Simulation summary

[vdW-DF-C09] monoclinic ordered Zr0.125Ti0.875N in C2/m, +0.5% (001) biaxial strain: density of states within about 0.4 eV of the Fermi level = 0.395 states/eV per atom